Computed values

With HSE06, we obtain for Tl(In) in SnInMg6 (P4/mmm) (1-in-8 replacement) (remark: doubtful) a DOS near E_F (about ±0.4 eV) of 0.387 states/eV per atom.
Calculations on CoLaO3 (Pnma) with vdW-DF-cx (remark: doubtful: the average over energy may be far from the value at the Fermi level itself, and can even change the other way) yield a DOS near E_F (about ±0.4 eV) of 0.727 states/eV per atom.
Calculations on HfCoNiSi3 (R3m) with PBEsol yield a DOS near E_F (about ±0.4 eV) of 0.392 states/eV per atom.
Calculations on Au(Ni) in Ni4YCaSi4 (Cmmm) (1-in-12 replacement) with PBEsol yield a DOS near E_F (about ±0.4 eV) of 0.613 states/eV per atom.